First-principles data

binary-encounter-Bethe (BEB) theory on G0W0 levels//ωB97X-D3(BJ) run on gaseous ZnEt(iBu), name: ethyl(isobutyl)zinc (remark: not checked against measurements) finished: electron-impact ionization rate coefficient (Maxwellian electrons, kT = 2 eV) = 5.4e-16 m³/s, electron-impact ionization rate coefficient (Maxwellian electrons, kT = 3 eV) = 4.3e-15 m³/s, electron-impact ionization rate coefficient (Maxwellian electrons, kT = 5 eV) = 2.8e-14 m³/s, electron-impact ionization rate coefficient (Maxwellian electrons, kT = 10 eV) = 1.4e-13 m³/s
optB88-vdW//rev-vdW-DF2 run on AlH3(N(CH3)3) adsorbed on Al-terminated RuAl(100) precovered with 2.5 (EtCp) per nm², A = 1.61 nm² (remark: the same calculation in rev-vdW-DF2 missed its lab check on clean surfaces; the layer rearranges into a higher form than its reference, and a lower one may exist; the search may have missed a lower arrangement of the layer) finished: adsorption energy (negative if bound) = -1.50 eV